Simulation summary

r2SCAN predicts that BaInNb2N5 (space group Pna21) has a crystallographic density Dx of 5.07 g cm⁻³, a decomposition energy (negative if stable) of 61 meV/atom and an E_coh per atom of 5.47 eV/atom.

r2SCAN+rVV10 predicts that orthorhombic Ba3Bi2 (space group Pnma) has a crystallographic density Dx of 6.07 g cm⁻³, a decomposition energy (negative if stable) of 18 meV/atom and an E_coh per atom of 3.51 eV/atom.

r2SCAN gives triclinic Cu2RuWO6 (space group P1) a crystallographic density Dx of 7.72 g cm⁻³, a decomposition energy (negative if stable) of 76 meV/atom, an E_coh per atom of 5.27 eV/atom and a density of states at the Fermi level of 0.21 per eV per atom.

r2SCAN+rVV10 predicts that triclinic CuAl2SbO6 (space group P-1) has a crystallographic density Dx of 5.50 g cm⁻³, a decomposition energy (negative if stable) of 64 meV/atom and an E_coh per atom of 5.45 eV/atom.

r2SCAN+U predicts that triclinic YNiNbO5 (space group P-1) has a crystallographic density Dx of 5.59 g cm⁻³ and a decomposition energy (negative if stable) of 72 meV/atom.

HSE06 gives monoclinic Ca3TbAlTi3O12 (space group Pc) a crystallographic density Dx of 4.91 g cm⁻³ and a decomposition energy (negative if stable) of 6 meV/atom.

r2SCAN predicts that orthorhombic MnPd4H (space group Cmmm) has a crystallographic density Dx of 10.36 g cm⁻³, a decomposition energy (negative if stable) of 5 meV/atom, an E_coh per atom of 3.94 eV/atom and a density of states at the Fermi level of 0.52 per eV per atom.

r2SCAN+rVV10 predicts that ε-Bi2O3 (space group Pccn) (no spin) has a crystallographic density Dx of 8.94 g cm⁻³ and an E_coh per atom of 4.06 eV/atom. In experiments on Bi2O3 (P21/c), the cohesive energy is 3.61 eV per atom (heats of formation). In experiments on Bi2O3 (α, P21/c), the density is 9.39 g/cm³.

r2SCAN predicts that In2O3 (space group P21/c) has a crystallographic density Dx of 6.94 g cm⁻³ and an E_coh per atom of 4.45 eV/atom. As measured, In2O3 (bixbyite, Ia-3) has a density of 7.12 g/cm³ (theoretical density from X-ray cell). As measured, In2O3 (cubic, Ia-3) has a cohesive energy of 2152 kJ/mol (atomization energy at 0 K).

r2SCAN+rVV10 predicts that Mn7Rh8Sb (space group Pm-3m) has a crystallographic density Dx of 9.73 g cm⁻³, a decomposition energy (negative if stable) of -6 meV/atom, an E_coh per atom of 5.06 eV/atom and a density of states at the Fermi level of 0.59 per eV per atom.

r2SCAN+rVV10 predicts that orthorhombic AuSnO(BO3) (space group Pnma) has a crystallographic density Dx of 7.07 g cm⁻³, a decomposition energy (negative if stable) of 233 meV/atom and an E_coh per atom of 5.11 eV/atom.

r2SCAN+rVV10 predicts that monoclinic LaCu3Sb2 (space group C2/m) (spin polarisation off) has a crystallographic density Dx of 7.89 g cm⁻³, an E_coh per atom of 4.15 eV/atom and a density of states at the Fermi level of 0.076 per eV per atom.

r2SCAN gives orthorhombic YAl3N4 (space group Cmc21) a crystallographic density Dx of 4.02 g cm⁻³, a decomposition energy (negative if stable) of 124 meV/atom and an E_coh per atom of 5.85 eV/atom.

r2SCAN+U predicts that Y2NiO5 (space group C2/m) has a crystallographic density Dx of 5.31 g cm⁻³.

r2SCAN+rVV10 gives cubic RuV2O7 (space group Pa-3) a crystallographic density Dx of 3.38 g cm⁻³, a decomposition energy (negative if stable) of 65 meV/atom, an E_coh per atom of 5.71 eV/atom and a density of states at the Fermi level of 0.29 per eV per atom.

r2SCAN gives triclinic Mg2Al2O5 (space group P-1) a crystallographic density Dx of 3.60 g cm⁻³ and an E_coh per atom of 5.90 eV/atom.

r2SCAN predicts that Lu5ZrMnCo9Si2 (space group P3m1) has a crystallographic density Dx of 10.13 g cm⁻³, a decomposition energy (negative if stable) of 53 meV/atom, an E_coh per atom of 4.92 eV/atom and a density of states at the Fermi level of 0.44 per eV per atom.

r2SCAN gives CrFeB8 (space group P21/c) a crystallographic density Dx of 4.42 g cm⁻³, a decomposition energy (negative if stable) of 17 meV/atom, an E_coh per atom of 5.94 eV/atom and a density of states at the Fermi level of 0.11 per eV per atom.

r2SCAN+U+rVV10 predicts that tetragonal Bi2VO4 (space group I4/mmm) has a crystallographic density Dx of 8.64 g cm⁻³, a decomposition energy (negative if stable) of 303 meV/atom and a density of states at the Fermi level of 0.31 per eV per atom.

r2SCAN+rVV10 predicts that monoclinic Zn3Fe2Al4Te12 (space group Cm) has a crystallographic density Dx of 5.31 g cm⁻³, a decomposition energy (negative if stable) of 73 meV/atom, an E_coh per atom of 3.22 eV/atom and a density of states at the Fermi level of 0.27 per eV per atom.

r2SCAN predicts that rhombohedral Ti3Mo2N5 (space group R-3m) has a crystallographic density Dx of 6.96 g cm⁻³, an E_coh per atom of 6.17 eV/atom and a density of states at the Fermi level of 0.503 per eV per atom.

r2SCAN+U+rVV10 gives MoSeF7 (space group P1) a crystallographic density Dx of 3.91 g cm⁻³ and a decomposition energy (negative if stable) of 10 meV/atom.

r2SCAN+rVV10 gives trigonal MgSbTe (space group P3m1) a crystallographic density Dx of 4.69 g cm⁻³, a decomposition energy (negative if stable) of 21 meV/atom, an E_coh per atom of 3.04 eV/atom and a density of states at the Fermi level of 0.07 per eV per atom.

r2SCAN+rVV10 gives rhombohedral La4CuP4O (space group R-3m) a crystallographic density Dx of 5.38 g cm⁻³, a decomposition energy (negative if stable) of 105 meV/atom, an E_coh per atom of 5.61 eV/atom and a density of states at the Fermi level of 0.58 per eV per atom.